{"formula": "TiN", "sg": "Fm-3m", "case": "Ir_Ti center, chemical-potential range limited by precipitation of the pure elements or by vacancies forming spontaneously, without other compounds as competing phases", "xc": "RPBE on r²SCAN geometries", "remark": "not checked against measurements", "heat of solution of bulk iridium at the Ti-rich limit [eV]": 5.35, "heat of solution of bulk iridium at the N-rich limit [eV]": 3.58}
{"formula": "β-Si3N4", "sg": "P6_3/m", "case": "B_Si–O_N center, 3-fold Si-coordinated N site, mean distance 1.74 Å, total magnetic moment 1 μB for q = -1 and 0 μB for q = -2, metastable configuration for q = -1", "xc": "HSE06 + one-dimensional multiphonon theory", "remark": "one charge is never the lowest (negative U); the pair isn't bound at some charges; from an extrapolated curve; other routes probably dominate; such values missed their lab check badly, and real capture can be far faster", "direct non-radiative multiphonon capture cross-section for holes at 300 K, defect initially in charge state -2 [cm²]": 2.4e-20, "direct non-radiative multiphonon capture cross-section for holes at 150 K, defect initially in charge state -2 [cm²]": 1.9e-20, "direct non-radiative multiphonon capture cross-section for holes at 450 K, defect initially in charge state -2 [cm²]": 6.6e-20, "direct multiphonon hole capture coefficient at 300 K for the defect in charge state -2 [cm³/s]": 2.8e-13, "Ea of the hole-capture cross-section σp(T) around 300 K (initial charge state q = -2) [eV]": 0.04}